Q: What does a search for surface states (r2SCAN) give for Mg2Ge3O8 in C2/m?
A: The theoretical band gap narrowing due to unoccupied surface states is 0.00 eV, the theoretical energy by which filled surface states extend into the bandgap is 0.12 eV and the theoretical combined extension of occupied and unoccupied surface states into the gap is 0.12 eV.

Q: What does a search for surface states (r2SCAN) give for HfCa4N4 in P-1?
A: The theoretical band gap narrowing due to unoccupied surface states is 0.52 eV, the theoretical energy by which filled surface states extend into the bandgap is 0.03 eV and the theoretical combined extension of occupied and unoccupied surface states into the gap is 0.56 eV.

Task: estimate the a search for surface states (r2SCAN) result for chalcopyrite GaAgS2 in I-42d (remark: may differ on a face or cut of like energy).
Answer: theoretical band gap narrowing due to unoccupied surface states 0.00 eV, theoretical energy by which filled surface states extend into the bandgap 0.00 eV and theoretical combined extension of occupied and unoccupied surface states into the gap 0.00 eV

Task: estimate the a search for surface states (r2SCAN) result for orthorhombic ZnGeN2 in Pna21 (remark: may differ on a face or cut of like energy).
Answer: theoretical band gap narrowing due to unoccupied surface states 0.08 eV, theoretical energy by which filled surface states extend into the bandgap 0.18 eV and theoretical combined extension of occupied and unoccupied surface states into the gap 0.26 eV

Task: estimate the a search for surface states (r2SCAN) result for ZnSnB2O6 in R-3 (remark: may differ on a face or cut of like energy).
Answer: theoretical band gap narrowing due to unoccupied surface states 0.01 eV, theoretical energy by which filled surface states extend into the bandgap 0.32 eV and theoretical combined extension of occupied and unoccupied surface states into the gap 0.33 eV

Task: estimate the a search for surface states (r2SCAN) result for Cd2CaP2 in P-3m1 (remark: may differ on a face or cut of like energy).
Answer: theoretical band gap narrowing due to unoccupied surface states 0.00 eV, theoretical energy by which filled surface states extend into the bandgap 0.02 eV and theoretical combined extension of occupied and unoccupied surface states into the gap 0.02 eV

Task: estimate the a search for surface states (r2SCAN) result for SnTi3O8 in P2.
Answer: theoretical band gap narrowing due to unoccupied surface states 0.00 eV, theoretical energy by which filled surface states extend into the bandgap 0.31 eV and theoretical combined extension of occupied and unoccupied surface states into the gap 0.31 eV

Q: What does a search for surface states (r2SCAN) give for YSc3O6 in P21/m?
A: The theoretical band gap narrowing due to unoccupied surface states is 0.04 eV, the theoretical energy by which filled surface states extend into the bandgap is 0.34 eV and the theoretical combined extension of occupied and unoccupied surface states into the gap is 0.38 eV.

Q: What does a search for surface states (r2SCAN) give for AlLuO3 perovskite (remark: may differ on a face or cut of like energy)?
A: The theoretical band gap narrowing due to unoccupied surface states is 2.33 eV, the theoretical energy by which filled surface states extend into the bandgap is 0.50 eV and the theoretical combined extension of occupied and unoccupied surface states into the gap is 2.83 eV.

Q: What does a search for surface states (r2SCAN) give for orthorhombic perovskite ZnGeO3 (remark: may differ on a face or cut of like energy)?
A: The theoretical band gap narrowing due to unoccupied surface states is 0.20 eV, the theoretical energy by which filled surface states extend into the bandgap is 0.00 eV and the theoretical combined extension of occupied and unoccupied surface states into the gap is 0.20 eV.

Q: What does a search for surface states (r2SCAN) give for SrZnAsF in P4/nmm?
A: The theoretical band gap narrowing due to unoccupied surface states is 0.00 eV, the theoretical energy by which filled surface states extend into the bandgap is 0.19 eV and the theoretical combined extension of occupied and unoccupied surface states into the gap is 0.19 eV.

Task: estimate the a search for surface states (r2SCAN) result for Ge in P43212 (remark: may differ on a face or cut of like energy).
Answer: theoretical band gap narrowing due to unoccupied surface states 0.19 eV, theoretical energy by which filled surface states extend into the bandgap 0.21 eV and theoretical combined extension of occupied and unoccupied surface states into the gap 0.40 eV

Q: What does a search for surface states (r2SCAN) give for chalcopyrite MgGeAs2 (remark: may differ on a face or cut of like energy)?
A: The theoretical band gap narrowing due to unoccupied surface states is 0.34 eV, the theoretical energy by which filled surface states extend into the bandgap is 0.00 eV and the theoretical combined extension of occupied and unoccupied surface states into the gap is 0.34 eV.

Task: estimate the a search for surface states (r2SCAN) result for Zn2SrP2 in P-3m1.
Answer: theoretical band gap narrowing due to unoccupied surface states 0.00 eV, theoretical energy by which filled surface states extend into the bandgap 0.00 eV and theoretical combined extension of occupied and unoccupied surface states into the gap 0.00 eV

Task: estimate the a search for surface states (r2SCAN) result for ordered GaAs0.25P0.75 in P-43m.
Answer: theoretical band gap narrowing due to unoccupied surface states 0.33 eV, theoretical energy by which filled surface states extend into the bandgap 0.00 eV and theoretical combined extension of occupied and unoccupied surface states into the gap 0.33 eV

Q: What does a search for surface states (r2SCAN+rVV10) give for BiAl2As in P-4m2 (remark: may differ on a face or cut of like energy)?
A: The theoretical band gap narrowing due to unoccupied surface states is 0.00 eV, the theoretical energy by which filled surface states extend into the bandgap is 0.00 eV and the theoretical combined extension of occupied and unoccupied surface states into the gap is 0.00 eV.

Q: What does a search for surface states (r2SCAN+rVV10) give for Ag2HgGeTe4 in I-4 (remark: a learned potential puts a cut that couldn't be used 0.07 J/m² lower; a narrow gap among heavy atoms, without spin-orbit coupling)?
A: The theoretical band gap narrowing due to unoccupied surface states is 0.00 eV, the theoretical energy by which filled surface states extend into the bandgap is 0.00 eV and the theoretical combined extension of occupied and unoccupied surface states into the gap is 0.00 eV.

Q: What does a search for surface states (r2SCAN) give for Sr2PbO4 in Pbam (remark: may differ on a face or cut of like energy)?
A: The theoretical band gap narrowing due to unoccupied surface states is 0.00 eV, the theoretical energy by which filled surface states extend into the bandgap is 0.23 eV and the theoretical combined extension of occupied and unoccupied surface states into the gap is 0.23 eV.

Task: estimate the a search for surface states (r2SCAN) result for MoIn2O6 in P42/mnm (remark: may differ on a face or cut of like energy).
Answer: theoretical band gap narrowing due to unoccupied surface states 0.00 eV, theoretical energy by which filled surface states extend into the bandgap 0.34 eV and theoretical combined extension of occupied and unoccupied surface states into the gap 0.34 eV

Q: What does a search for surface states (r2SCAN) give for SrTeO3 in P21/c?
A: The theoretical band gap narrowing due to unoccupied surface states is 0.03 eV, the theoretical energy by which filled surface states extend into the bandgap is 0.00 eV and the theoretical combined extension of occupied and unoccupied surface states into the gap is 0.03 eV.

Task: estimate the a search for surface states (r2SCAN) result for ZnGaAlO4 in Imma (remark: may differ on a face or cut of like energy).
Answer: theoretical band gap narrowing due to unoccupied surface states 0.32 eV, theoretical energy by which filled surface states extend into the bandgap 0.51 eV and theoretical combined extension of occupied and unoccupied surface states into the gap 0.83 eV

Q: What does a search for surface states (r2SCAN+rVV10) give for ordered Hg0.25Cd0.75Se in P-43m (remark: may differ on a face or cut of like energy)?
A: The theoretical band gap narrowing due to unoccupied surface states is 0.00 eV, the theoretical energy by which filled surface states extend into the bandgap is 0.00 eV and the theoretical combined extension of occupied and unoccupied surface states into the gap is 0.00 eV.

Q: What does a search for surface states (r2SCAN) give for ordered In0.5Ga0.5N in I-42d (remark: may differ on a face or cut of like energy)?
A: The theoretical band gap narrowing due to unoccupied surface states is 0.00 eV, the theoretical energy by which filled surface states extend into the bandgap is 0.10 eV and the theoretical combined extension of occupied and unoccupied surface states into the gap is 0.10 eV.

Task: estimate the a search for surface states (r2SCAN) result for In2Ba2O5 in Ima2 (remark: may differ on a face or cut of like energy).
Answer: theoretical band gap narrowing due to unoccupied surface states 0.09 eV, theoretical energy by which filled surface states extend into the bandgap 0.00 eV and theoretical combined extension of occupied and unoccupied surface states into the gap 0.09 eV

Task: estimate the a search for surface states (r2SCAN) result for ZnBaO2 in P3121 (remark: may differ on a face or cut of like energy).
Answer: theoretical band gap narrowing due to unoccupied surface states 0.00 eV, theoretical energy by which filled surface states extend into the bandgap 0.55 eV and theoretical combined extension of occupied and unoccupied surface states into the gap 0.55 eV

Task: estimate the a search for surface states (r2SCAN) result for CdAg2GeS4 in Pc.
Answer: theoretical band gap narrowing due to unoccupied surface states 0.00 eV, theoretical energy by which filled surface states extend into the bandgap 0.10 eV and theoretical combined extension of occupied and unoccupied surface states into the gap 0.10 eV

Task: estimate the a search for surface states (r2SCAN+rVV10) result for chalcopyrite GaAgTe2 (remark: may differ on a face or cut of like energy).
Answer: theoretical band gap narrowing due to unoccupied surface states 0.00 eV, theoretical energy by which filled surface states extend into the bandgap 0.00 eV and theoretical combined extension of occupied and unoccupied surface states into the gap 0.00 eV

Task: estimate the a search for surface states (r2SCAN+rVV10) result for ordered GeTe0.875Se0.125 in R3m (remark: a learned potential puts a cut that couldn't be used 0.08 J/m² lower; a narrow gap among heavy atoms, without spin-orbit coupling).
Answer: theoretical band gap narrowing due to unoccupied surface states 0.00 eV, theoretical energy by which filled surface states extend into the bandgap 0.00 eV and theoretical combined extension of occupied and unoccupied surface states into the gap 0.00 eV

Task: estimate the a search for surface states (r2SCAN+rVV10) result for Cd2HgTe3 in Cc (remark: may differ on a face or cut of like energy).
Answer: theoretical band gap narrowing due to unoccupied surface states 0.00 eV, theoretical energy by which filled surface states extend into the bandgap 0.00 eV and theoretical combined extension of occupied and unoccupied surface states into the gap 0.00 eV

Task: estimate the a search for surface states (r2SCAN) result for Be2GeSiN4 in I-4 (remark: may differ on a face or cut of like energy).
Answer: theoretical band gap narrowing due to unoccupied surface states 0.94 eV, theoretical energy by which filled surface states extend into the bandgap 0.58 eV and theoretical combined extension of occupied and unoccupied surface states into the gap 1.52 eV

Task: estimate the a search for surface states (r2SCAN+rVV10) result for Al3CuP2Se2 in P-4m2.
Answer: theoretical band gap narrowing due to unoccupied surface states 0.01 eV, theoretical energy by which filled surface states extend into the bandgap 0.00 eV and theoretical combined extension of occupied and unoccupied surface states into the gap 0.01 eV

Q: What does a search for surface states (r2SCAN) give for ordered ZnGe0.5Si0.5As2 in I-4 (remark: may differ on a face or cut of like energy)?
A: The theoretical band gap narrowing due to unoccupied surface states is 0.44 eV, the theoretical energy by which filled surface states extend into the bandgap is 0.00 eV and the theoretical combined extension of occupied and unoccupied surface states into the gap is 0.44 eV.